DFT results

crystal & space group & system & theory & remark & result \\
\hline
the gas-phase dissociative ionization e⁻ + Mo(iPrCp)2H → Mo(iPrCp)2 + H⁺ + 2 e⁻ & - & - & B2GP-PLYP-D3(BJ)//ωB97X-D3(BJ) & not checked against measurements & 0 K thermochemical limit for the reaction 16.28 eV \\
OH on the Si-terminated C49-TiSi$_{2}$(021) surface (a < c < b) & - & - & rev-vdW-DF2 & this method missed its lab check & energy of formation from H$_{2}$O(g) and H$_{2}$(g) -1.34 eV \\
gaseous HfCp2Cl & - & name: chlorobis(cyclopentadienyl)hafnium & ωB97X-D3(BJ) & - & Hirshfeld charge on Hf 0.39 e; sum of Hirshfeld atomic charges over each C5H5 ligand -0.05 e; Hirshfeld charge on Cl -0.29 e; Hirshfeld atomic spin population of hafnium 0.73; Hirshfeld spin population on each cyclopentadienyl ligand 0.13; Hirshfeld atomic spin population of chlorine 0.01 \\
initially bare Ru(0001), then modified (added Cl: 7.9 per nm²) & - & recoil ejection of Cl from the surface, kick along the outward normal to the Cl atom, which has 3 Cl-Ru bonds to the surface and is outermost, 0.76 nm² cell at 0 K & RPBE on r²SCAN geometries & the same calculation in r2SCAN missed its lab check on differences between elements' cohesive energies & energy cost of removing a neutral chlorine atom with all atomic positions fixed 2.69 eV \\
the reaction Co(tmeda)Cl2* + H* → Co(tmeda)Cl* + HCl* on Co/Si-terminated CoSi(100) & - & tmeda: tetramethylethylenediamine & harmonic transition-state theory on rev-vdW-DF2 & this method missed its lab check on barriers; the barrier may be far too high, as the path may not begin at the reactant's lowest pose; probably too high; only an estimate, as no saddle converged & log₁₀(k$_{1}$/s⁻¹), forward step, per site with θ = 1 for each adsorbed reactant, T = 200 °C -0.9; log₁₀(k$_{1}$/s⁻¹), forward step, per site with θ = 1 for each adsorbed reactant, T = 300 °C 2.0; log₁₀(k$_{1}$/s⁻¹), forward step, per site with θ = 1 for each adsorbed reactant, T = 400 °C 4.0; log10 k$_{b}$ (s⁻¹ per site, unit coverages) at 300 °C 11.0 \\
hexagonal BN & - & B on the N site (BN), at the experimental lattice parameters, charge state -2 & r²SCAN & such values missed their lab check & initial-state contribution to the N 1s XPS binding-energy shift from the pristine crystal, averaged over 6 atoms 2.7 Å from the defect centre -2.02 eV; initial-state contribution to the N 1s XPS binding-energy shift from the pristine crystal, averaged over 3 atoms 2.8 Å from the defect centre -2.43 eV \\
the Al adatom on Al/Ru-terminated Os2Al3-type Ru2Al3(112) & - & ideal cut, lowest-energy termination & r²SCAN & this method missed its lab check on pure metals' adatoms; uses lower magnetic states in which it wasn't relaxed; this ideal face wouldn't be stable in equilibrium & migration barrier parallel to [$\bar{1}$10] 0.92 eV \\
Li interstitial in hydrogenated amorphous silicon (a-Si:H, 10 at.% H) & - & Fermi level at the middle of the band gap & DD-PBE0 on r²SCAN geometries & not checked against measurements; a learned potential made the glass & ground-state charge state 1 e \\
interstitial H in amorphous In-Zn oxide (In:Zn = 1:5) & - & mean over samples, Fermi level at the conduction band minimum, against ½H2 & DD-PBE0 & a learned potential made the glass; not checked against measurements & min. E$_{f}$ over sites (charge state +1) -0.82 eV; E$_{form}$ at the most stable site (q = -1, hydride only for q = -1) 0.38 eV \\
clean (111) facet of Cu & - & reaction [C4H10N]* + Hf(NMe2)4 → NMe2* + [C4H10N]Hf(NMe2)3 (Hf(NMe2)4 = tetrakis(dimethylamido)hafnium) at a full inhibitor layer of butylamine (bound by BuNH2 → C4H10N* + ½ H2; 6.1 per nm²), less one molecule per cell,, 1.48 nm² surface unit cell & optB88-vdW//r²SCAN+rVV10 & not checked against measurements & ΔE$_{r}$ for forming the adsorbed products from the non-interacting reactants 0.27 eV; energy of the separated products relative to the separated reactants 0.50 eV \\
Si(001) with an overlayer of SiO$_{2}$ (model 2) & - & Si atom (bonded to 1 H at 1.49 Å and 3 Si at 2.27 to 2.33 Å; 1.2 Å into the Si from the interface) in a stack & r²SCAN ΔSCF on HSE06 geometries & atoms' shifts narrowly missed their lab check; one small model of the interface; the frozen core made Si's shifts 12% too large in test molecules & ΔE$_{B}$(Si 2p) referenced to the average line position inside the silicon 0.00 eV \\
polar orthorhombic (Pca21) ZrO2 with Zn on 3.12% of the cation sites and compensating vacancies on 1.56% of the O sites & - & (001) film at 0% biaxial strain, one quasi-random Zr31ZnO63 cell & GGA-PBEsol & not checked against measurements & lattice constant a 5.251 Å; lattice constant b 5.049 Å; lattice parameter c 5.083 Å \\
uncovered (111) face of platinum & - & O atom (in CO; bonded to C) of the adsorbed product of the step Mo(CO)6 → Mo(CO)5* + CO*, adsorption density 0.94 nm⁻² & r²SCAN on r²SCAN+rVV10 geometries & the program warned about the relaxation's electronic state; the product may have lower forms & Bader effective charge of oxygen in the ground state -1.07 e; net Bader charge of the core-ionized oxygen atom, core-hole charge included -0.71 e; Bader electron gain ΔN of the adsorbate in response to core ionization (overestimates the transferred charge) 0.90 \\
CsCl-type OsZr & - & at the r2SCAN equilibrium geometry & r²SCAN + spin-orbit coupling + Boltzmann transport with a constant mean free path & the same calculation in r2SCAN missed its lab check & ordinary Hall coefficient for ω$_{cτ}$ ≪ 1 at 295 K (R$_{H}$ < 0 for electrons) 3.19 ×10⁻¹⁰ m³/C \\
potarite (HgPd) & - & at the r2SCAN equilibrium geometry & r²SCAN + Boltzmann transport with a constant mean free path & not checked against measurements & transverse orbital magnetoresistance Δρ/ρ at Bλ = 100 T nm (averaged over three axes) 0.54 %; transverse orbital magnetoresistance Δρ/ρ at Bλ = 1000 T nm (averaged over three axes) 19 %; orbital contribution to the longitudinal magnetoresistance at Bλ = 100 T nm, averaged over x, y and z 0.11 %; orbital contribution to the longitudinal magnetoresistance at Bλ = 1000 T nm, averaged over x, y and z 2.6 % \\
wurtzite GaN with Mg on 8.33% of the cation sites and Ti on 8.33% of the cation sites & - & (0001) film at -2% biaxial strain, one quasi-random Ga40Mg4Ti4N48 cell & r²SCAN+rVV10 & - & effective coordination number of nitrogen 3.9; average length of bonds to N 1.932 Å \\
gas-phase dissociation TiCl3(NHMe) → TiCl3 + NHMe & - & - & r²SCAN-D4//ωB97X-D3(BJ) & not checked against measurements & bond dissociation energy at 0 K 3.34 eV \\
beta-Si3N4 & P63/m & Zr on Si's site, charge -1, spin 1/2, about Cs symmetry, nucleus: Si with 4 N at 1.66 to 1.77 Å, 2.94 Å from the atom with the most spin & PBEsol on HSE06 geometries & - & integrated spin magnetization in the atom's Voronoi volume 0.016 electrons \\
monoclinic O$_{2}$Zr & P2$_{1}$/c, monoclinic & H–O complex (H$_\text{i}$–O$_\text{i}$), energetically preferred configuration in each charge state & HSE06 & the pair may not be bound; not checked against measurements & defect level E(-1/-3) − E$_{v}$, hydrostatic strain with ΔV/V₀ = -1.5% 4.654 eV; defect level E(-1/-3) − E$_{v}$, hydrostatic strain with ΔV/V₀ = +1.5% 4.595 eV; (-1/-3) charge transition level above the VBM at -2% biaxial strain in the (001) plane 4.737 eV; (-1/-3) charge transition level above the VBM at +2% biaxial strain in the (001) plane 4.526 eV; thermodynamic transition level ε(-1/-3) relative to the valence band maximum, uniaxial stress along [100] giving -1% strain 4.669 eV; thermodynamic transition level ε(-1/-3) relative to the valence band maximum, uniaxial stress along [100] giving +1% strain 4.564 eV \\
($\bar{1}$11) facet of monoclinic HfO$_{2}$ hydroxylated to 2.3 terminal and 2.3 bridging OH sites per nm² & - & band of the antisymmetric Hf-O stretch of O bonded to three Hf (mixed with the skeletal bend at Hf bonded to Cl and six O; one mode per cell) at the reacting site before the step O-H* + O-HfCl3* → (O)2HfCl2* + HCl (earlier: HfCl4 binds at O-H and loses Cl as HCl), 1.3 nm² supercell & rev-vdW-DF2 & not checked against measurements & infrared intensity per cell for polarization perpendicular to the surface 82 km/mol \\
(31$\bar{4}$1) twin boundary in hcp Zr & - & - & RPBE & not checked against measurements; a lower structure may exist; may depend on the cell's size; the boundary is a wide layer & interfacial work of separation 2.63 J/m² \\
an extra Mo atom in amorphous GeSe2 & - & charge +3, Fermi level at mid-gap, mean over cells' lowest sites & r²SCAN & not checked against measurements; a learned potential made the glass; the guest binds to a flaw of the glass in some cells; the glass settled further in some cells; charge or spin leaves the guest in some cells & E$_{sol}$ (ref. bulk Mo) 2.18 eV; solution energy referenced to the isolated Mo atom -3.43 eV \\
amorphous In-Ga oxide (In:Ga = 2:1) & - & O atom (bonded to 4 In; to 3 In without the defect; 2.76 Å from the defect) at interstitial H (charge -1; as H on metal; nearest metals In at 1.8 Å, In at 2.2 Å, In at 2.5 Å, In at 3.0 Å and In at 3.2 Å) & HSE06 on r²SCAN geometries & such values missed their lab check; a learned potential made the glass; usually not the lowest form at this charge; includes a lasting rearrangement of the glass & ¹⁷O NMR quadrupolar coupling parameter C_Q 4.13 MHz \\
alpha-Al2O3 & R-3c & As on O's site, in its lowest form at each charge & r²SCAN & not checked against measurements & (+/0) thermodynamic transition level above the valence band edge 2.91 eV; pressure coefficient of the (+1/0) transition level relative to the valence band maximum 1 meV/GPa; linear pressure coefficient of E$_{CBM}$ − ε(+1/0) 49 meV/GPa \\